First-principles data

We ran PET-OMat-S+D3(BJ) (machine-learned potential) on ordered Ge₀.₅Si₀.₅P (Cm, no. 8) (remark: without LO-TO splitting) and found that its highest phonon wavenumber at q = 0 (without LO–TO splitting) is 489 cm⁻¹.